DFT results

[rev-vdW-DF2//r²SCAN+rVV10] (100) HfF4, ligand transfer F* + AlCl(CH3)2 → Cl* + AlF(CH3)2, which hands Cl to a top Hf atom (originally bonded to 6 F), 1.52 nm² cell (remark: not checked against measurements): energy of the most strongly bound state found (relative to the separated reactants) = -1.59 eV, reaction energy (from the most strongly bound state found to the separated products) = 1.60 eV
[RPBE//r²SCAN+rVV10] fluorinated monoclinic HfO2(-111) surface at a F coverage of 18.3 nm⁻², ligand transfer F* + TiCl4 → Cl* + TiFCl3, which hands Cl to a top Hf atom (originally bonded to 5 F and 3 O; already with 1 Cl in place of as many F), 1.31 nm² cell (remark: not checked against measurements; the starting surface has a lower form; the surface is metastable, as it has a lower form): energy of the most strongly bound state found (relative to the separated reactants) = 0.71 eV